* RuTi<sub>6</sub>Te<sub>2</sub> (P-62m): WC density of states within about 0.2 eV of the Fermi energy 1.065 states/eV per atom
* Au<sub>3</sub>Pt (Pm-3m), constrained to the PtPd<sub>3</sub> lattice: HSE06 hybrid DFT density of states within about 0.2 eV of the Fermi energy 0.284 states/eV per atom, mean Fermi velocity ⟨v<sub>F</sub>⟩ 10.73 10⁵ m/s
* ordered Fe<sub>3</sub>Sn<sub>0.5</sub>Ge<sub>0.5</sub> (P4/mmm): DFT-LDA density of states within about 0.2 eV of the Fermi energy 1.057 states/eV per atom, spin polarization P close to the Fermi level -60.54 %, maximum local spin moment 2.151 μ_B
* L12 Ni<sub>3</sub>Mn, under uniaxial strain of +1% in the [110] direction: MVS density of states within about 0.2 eV of the Fermi energy 0.726 states/eV per atom, mean Fermi velocity ⟨v<sub>F</sub>⟩ 3.523 10⁵ m/s, spin polarization P close to the Fermi level -56.87 %, maximum local spin moment 3.564 μ_B [experiment: unstrained Ni3Mn (Pm-3m): ordered moment 3.18 μB (for Mn, ordered alloy, average Mn moment)]